Simulation summary

Ir(111) (clean surface), surface Ir atom (bonded to H and 9 Ir; 0.1 Å above the adsorbate-free surface's top heavy atom) beside the adsorbed product of the step Pt(MeCp)Me3 → C9H15Pt* + H* (Pt(MeCp)Me3 dissociates at a C-H bond of the ring's methyl), adsorbed at a surface density of 0.98 × 10¹⁴ per cm² | RPBE ΔSCF on r²SCAN+rVV10 geometries (remark: its lab check passed, but had no case like this; the product may have lower forms) | binding energy Eb of the iridium 4f7/2 level with respect to the Fermi energy after calibration to one experimental line 60.58 eV | binding energy offset of the iridium 4f7/2 photoemission peak from the substrate's own peak -0.23 eV